DFT results

r2SCAN+rVV10 with HSE06 band edges run on CdMgTe2 (space group P-4m2), Li-on-Mg substitution (Li_Mg), in the growth that favours it most (remark: further charges may be stable) finished: formation energy with Fermi level at valence band top (charge +1) = 1.16 eV, formation energy with Fermi level at valence band top (charge 0) = 1.00 eV, formation energy with Fermi level at valence band top (charge -1) = 1.41 eV